Q: What does r²SCAN give for a Hf<sub>Ti</sub> center (site 1 of 2) in C<sub>6</sub>CrTi<sub>3</sub>V<sub>2</sub> (C2/m) (substitution level 1/6)?
A: The density of electronic states g(E) within roughly 0.4 eV on either side of the Fermi level is 0.327 states/eV per atom, the spin polarisation near the Fermi level is 9.46 %, the total magnetic moment per cell is 4.156 μB and the maximum atom-resolved spin moment is 2.010 μB.

Q: What does HISS give for CN<sub>5</sub>Ta<sub>5</sub>W (Pm)?
A: The density of electronic states g(E) within roughly 0.4 eV on either side of the Fermi level is 0.097 states/eV per atom.

Task: estimate the MS-B86bl result for Al<sub>3</sub>Fe<sub>4</sub>V (P4/mmm).
Answer: density of electronic states g(E) within roughly 0.4 eV on either side of the Fermi level 0.678 states/eV per atom and maximum atom-resolved spin moment 0.616 μB

Task: estimate the r²SCAN result for Ag<sub>6</sub>O<sub>8</sub>Te (R-3).
Answer: density of electronic states g(E) within roughly 0.4 eV on either side of the Fermi level 0.347 states/eV per atom

Task: estimate the r²SCAN-L result for dipalladium silicide (P31m).
Answer: density of electronic states g(E) within roughly 0.4 eV on either side of the Fermi level 0.231 states/eV per atom

Q: What does HSE06+D3(BJ) give for Nb<sub>2</sub>Se<sub>8</sub>TaW (Imm2) (remark: doubtful: the cell's symmetry or starting geometry may have kept it from a lower structure)?
A: The density of electronic states g(E) within roughly 0.4 eV on either side of the Fermi level is 0.466 states/eV per atom.

Task: estimate the HSE result for IrNiScY (F-43m).
Answer: density of electronic states g(E) within roughly 0.4 eV on either side of the Fermi level 0.433 states/eV per atom

Task: estimate the r²SCAN result for an Au<sub>Cu</sub> center in Ba<sub>2</sub>CuIr (R3m) (substitution level 1/7).
Answer: density of electronic states g(E) within roughly 0.4 eV on either side of the Fermi level 0.649 states/eV per atom

Q: What does GGA-PBEsol give for a Zn<sub>Al</sub> center (next to 1 Ag, 6 Al and 5 Cu) in Ag<sub>3</sub>Al<sub>5</sub>Cu<sub>2</sub> (Cm) (substitution level 1/15)?
A: The density of electronic states g(E) within roughly 0.4 eV on either side of the Fermi level is 0.246 states/eV per atom.

Q: What does r²SCAN give for a Pd<sub>Pt</sub> center (next to 8 Al and 2 Cu) in Al<sub>8</sub>CuPt<sub>2</sub>Rh (P422) (substitution level 1/4)?
A: The density of electronic states g(E) within roughly 0.4 eV on either side of the Fermi level is 0.390 states/eV per atom.

Q: What does HSE give for a Sn<sub>Al</sub> center in Al<sub>2</sub>CuRh (Fm-3m) (substitution level 1/16)?
A: The density of electronic states g(E) within roughly 0.4 eV on either side of the Fermi level is 0.303 states/eV per atom.

Task: estimate the LDA result for TaGe2 (P6222).
Answer: density of electronic states g(E) within roughly 0.4 eV on either side of the Fermi level 0.323 states/eV per atom

Q: What does r²SCAN give for Al<sub>2</sub>CoHf<sub>3</sub>Zr<sub>3</sub> (P-62m)?
A: The density of electronic states g(E) within roughly 0.4 eV on either side of the Fermi level is 0.911 states/eV per atom.

Task: estimate the GGA-PBEsol result for an Al<sub>Sn</sub> center in In<sub>4</sub>Sn (C2/m) (substitution level 1/6).
Answer: density of electronic states g(E) within roughly 0.4 eV on either side of the Fermi level 0.452 states/eV per atom

Task: estimate the GGA-PBEsol result for N<sub>5</sub>TaY<sub>4</sub> (I4).
Answer: density of electronic states g(E) within roughly 0.4 eV on either side of the Fermi level 0.221 states/eV per atom

Q: What does HISS give for MgScCo4B4 (P4/mmm)?
A: The density of electronic states g(E) within roughly 0.4 eV on either side of the Fermi level is 0.188 states/eV per atom.